DFT results

BaPtSb in P-6m2, V_Sb^0, 24-atom supercell, referenced to the pure elements by DFT (PBEsol) => defect formation enthalpy ΔH_f 2.96 eV
CdZrN2 in R-3m, Cu_i^0, 28-atom supercell, referenced to the pure elements by MACE-MPA-0 (machine-learned potential) => defect formation enthalpy ΔH_f 2.00 eV
Ga5AlN6 in Cm, Cu_i^0, 36-atom supercell, referenced to the pure elements by PET-OMat-S (machine-learned potential) => defect formation enthalpy ΔH_f 4.64 eV
GeSi3O8 in C2, Ge_Si^0 (site 2 of 2), 24-atom supercell, referenced to the pure elements by revPBE+D3(BJ) (remark: doubtful: it includes the strain energy of another functional's geometry) => defect formation enthalpy ΔH_f 3.51 eV
beta-Mn2V2O7 in C2/m, neutral V vacancy, 33-atom cell, from the pure elements by RPBE (remark: not the ground state; doubtful: it includes the strain energy of another functional's geometry) => defect formation enthalpy ΔH_f 6.79 eV
LaYO3 in P3m1, V_La^0, 30-atom supercell, referenced to the pure elements by DFT-LDA => defect formation enthalpy ΔH_f 13.20 eV
BaZnAsF in P4/nmm, V_Ba^0, 32-atom supercell, referenced to the pure elements by r2SCAN meta-GGA (remark: doubtful) => defect formation enthalpy ΔH_f 5.77 eV
HfSnSSe3 in P3m1, V_Se^0 (site 3 of 3), 24-atom supercell, referenced to the pure elements by MACE-MPA-0+D3(BJ) (machine-learned potential) => defect formation enthalpy ΔH_f 3.29 eV
Sr3CaSi8 in R32, V_Si^0 (site 2 of 2), 24-atom supercell, referenced to the pure elements by DFT-LDA (remark: doubtful: it includes the strain energy of another functional's geometry) => defect formation enthalpy ΔH_f 1.25 eV
Sc4Y2O9 in R3, V_Y^0 (7-fold site), 60-atom supercell, referenced to the pure elements by DFT (PBEsol) => defect formation enthalpy ΔH_f 12.65 eV
Ga2Al3P4As in Cm, V_Ga^0 (next to 3 As and 1 P), 30-atom supercell, referenced to the pure elements by RPBE (remark: doubtful: it includes the strain energy of another functional's geometry) => defect formation enthalpy ΔH_f 2.84 eV
WMoS2Se2 in P3m1, neutral W-on-Mo antisite, 24-atom cell, from the pure elements by PBE+D3(BJ) => defect formation enthalpy ΔH_f 0.26 eV
ZrSiO in P4/nmm, V_O^0, 24-atom supercell, referenced to the pure elements by DFT (PBEsol) => defect formation enthalpy ΔH_f 5.18 eV
NaCl, V_Cl^0, supercell size: 32 atoms, chemical potential limit: Na-rich by MACE-MPA-0 (machine-learned potential) => defect formation enthalpy ΔH_f -0.16 eV
LaAu in Cmcm, V_La^0, -0.5% biaxial (001) strain, 24-atom supercell, La-rich conditions by r2SCAN meta-GGA => defect formation enthalpy ΔH_f 2.61 eV
Mg2STe in P3m1, V_Mg^0 (next to 1 S and 3 Te), 36-atom supercell, referenced to the pure elements by DFT-LDA (remark: doubtful: it includes the strain energy of another functional's geometry) => defect formation enthalpy ΔH_f 3.83 eV